First-principles data

Q: What does DFT-LDA give for ordered FeTe₀.₇₅S₁.₂₅ (space group R3) (remark: doubtful: it includes the strain energy of another functional's geometry)?
A: The energy relative to the composition-weighted average of FeTe₂ and FeS₂ in their Pa-3 forms is 106.8 meV atom⁻¹.